formula & symmetry & theory & remark & result \\
\hline
Ir$_4$NiW$_5$ & P4/mmm & DFT-r2SCAN & - & shear elastic modulus 186 GPa; Young's modulus of elasticity 471 GPa; Poisson's ratio 0.27; density 19.9 g/cm3; bulk modulus B 342 GPa; universal anisotropy index (5G_V/G$_R$ + K$_V$/K$_R$ − 6) 0.82 \\
HgO$_8$PuS$_2$ & C2/m & r²SCAN+rVV10 & - & V$_{zz}$ at the S nucleus -4.95 ×10²¹ V/m²; electric field gradient asymmetry η at the sulfur nucleus 0.03; magnitude of C$_Q$(S) 8.30 MHz; highest S NQR frequency 4.15 MHz \\
Ba3Pt2O9 & R-3c & DFT-r2SCAN & - & magnetic moment on the platinum atom 0.46 μ_B \\
MgAl$_2$O$_4$ (magnesium aluminate) & R3m & DFT-r2SCAN & - & nearest-neighbour bond length d(Al–O) 1.81 Å; nearest-neighbour bond length d(Mg–O) 1.91 Å \\
GaNaS$_4$Si & Cmcm & DFT-r2SCAN & - & effective electron mass in the c direction 0.16 m0; m$_e$*[100] 1.1 m0; electron effective mass along [010] 1.2 m0 \\
ZnC$_4$N$_6$ (zinc dicyanamide) & Pnma & r²SCAN+rVV10 & - & mean net atomic charge of Zn from Bader analysis 1.38 e; mean net atomic charge of C from Bader analysis 1.86 e; mean net atomic charge of N from Bader analysis -1.47 e \\
FrAl(SO4)2 & P-3 & DFT-r2SCAN & - & energy above the convex hull 0.0 meV atom⁻¹; density 4.06 g/cm3; formation enthalpy with spin-orbit coupling -2.045 eV atom⁻¹ \\
Al$_3$Pd$_2$Zr & P6/mmm & DFT-r2SCAN & - & enthalpy of formation -0.77 eV atom⁻¹ \\
CrHgO$_6$Pb$_2$ & P$\bar{1}$ & r²SCAN+rVV10 & - & B/G 2.68; speed of longitudinal sound waves 2.57 km s⁻¹; sound velocity v$_T$ (shear mode) 1.28 km s⁻¹; Debye-averaged speed of sound 1.44 km s⁻¹; Θ$_D$ 169 K; theoretical minimum κ$_L$ 0.44 W/mK \\
Li4CoGeO6 & C2 & r²SCAN+U & - & mean-field ordering temperature 7.8 K; Weiss constant θ 7.8 K; magnon band width 7.5 meV; spin stiffness D 5.9 meV Å²; exchange stiffness parameter 0.02 pJ/m \\
LaNbO$_6$Sr$_2$ & C2/m & DFT-r2SCAN & - & nearest-neighbour bond length d(Nb–O) 2.00 Å; nearest-neighbour bond length d(La–O) 2.37 Å; nearest-neighbour bond length d(Sr–O) 2.51 Å \\
Br$_3$CaIn & Cmcm & r²SCAN+rVV10 shifted to the HSE06 gap & - & refractive index in the long-wavelength limit 2.03; ε$_{inf}$ 4.12; n at 589 nm 2.11; Δn (long-wavelength limit) 0.015; birefringence Δn at 589 nm 0.018; Abbe no. 18 \\
CuHfPdSc & F$\bar{4}$3m & DFT-r2SCAN & - & density of states at the Fermi energy including spin-orbit interaction 0.67 per eV per atom \\
In5Bi6 & Immm & r²SCAN+rVV10 & - & ρλ product along the least favorable axis 19.3 ×10⁻¹⁶ Ω m² \\
Ca$_8$Cu$_2$Mg & C2/m & DFT-r2SCAN & - & unscreened plasma frequency 2.70 eV; root mean square (RMS) electron velocity on the Fermi surface 3.64 ×10⁵ m/s; product of electrical resistivity ρ and carrier mean free path λ 27.1 ×10⁻¹⁶ Ω m²; minimum plasma frequency 2.43 eV; plasma frequency along the direction where it is highest 2.83 eV; ρλ along the most favorable axis 25.4 ×10⁻¹⁶ Ω m² \\
Ag$_5$Ca$_2$Ga$_5$ & Pmmm & DFT-r2SCAN & - & spectral width of the hyperbolic regime 0.00 eV; interband ε$_2$ averaged over 800–2500 nm 35 \\
Br$_8$Na$_6$Sr & Fm$\bar{3}$m & r²SCAN+rVV10 & - & electron effective mass m$_n$* (density of states) 0.34 m0; effective density of states in the conduction band at 300 K 4.9e+18 per cm³; energy separation between the two lowest conduction bands 1.23 eV; effective hole mass 2.5 m0; density-of-states mass m$_d$* for holes 6.1 m0; effective DOS N$_v$ (T = 300 K) 3.8e+20 per cm³ \\
Cs4Ca3H10 & I4/mmm & DFT-r2SCAN & - & conduction-band effective mass parallel to the ab plane 0.49 m0 \\
Ag$_2$Ba$_3$Sr$_3$Zn & Amm2 & DFT-r2SCAN & elastically unstable & elastic stiffness constant C$_{11}$ 24.4 GPa; elastic stiffness constant C$_{12}$ 11.5 GPa; elastic stiffness constant C$_{13}$ 14.2 GPa; elastic stiffness constant C$_{22}$ 19.0 GPa; elastic stiffness constant C$_{23}$ 13.7 GPa; elastic stiffness constant C$_{33}$ 27.1 GPa \\
BiCs$_5$O & Immm & r²SCAN+rVV10 & - & calculated E$_g$ 0.46 eV \\
CuN$_3$Sc$_4$ & P6$_3$/mmc & DFT-r2SCAN & - & magnetic moment on the copper atom 0.13 μ_B \\
BBaNO & P2$_1$/c & DFT-r2SCAN & - & shear elastic modulus 32.5 GPa; Young's modulus of elasticity 85.1 GPa; Poisson's ratio 0.31; density 4.96 g/cm3; bulk modulus B 69.9 GPa; universal anisotropy index (5G_V/G$_R$ + K$_V$/K$_R$ − 6) 0.61 \\
Ca4MgIn3 & R-3m & DFT-r2SCAN & - & real part of the dielectric function at 633 nm -3.7; optical dielectric constant (imaginary part, 633 nm) 13 \\
Cl$_6$Pu$_2$Sc & C2/m & DFT-HSE06 & - & calculated direct band gap 0.44 eV \\